## amorphous SiO2 with 4.1 OH per nm², etch step (*O)2Si(OH)2 + HF(g) + H2O(g) → (*O)2SiF(OH) + H2O(g) + H2O(g) (HF replacing OH, with H2O as the proton's relay), at a site where one Si atom starts bonded to O at 1.60, O at 1.63, O at 1.64, O at 1.64 Å, 1.45 nm² cell
RPBE//r2SCAN+rVV10 results
remark: r2SCAN+rVV10 missed its lab check on barriers; one patch of a glass that a learned potential made; one site of one small amorphous model; the surface is metastable, as it has a lower form
intrinsic activation energy (relative to the adsorbed reactant): 1.05 eV
TS energy relative to separated reactants: 0.20 eV
ETS − E_products(ads): 0.33 eV
effective barrier including desorption, defined as the largest rise from any state to a later state: 1.05 eV